Computed values

## orthorhombic SrLaCuSi$_{3}$ (Fmmm)
DFT-r2SCAN results
elastic constant C$_{44}$: 54.7 GPa
elastic constant C$_{55}$: 68.5 GPa
elastic constant C$_{66}$: 54.7 GPa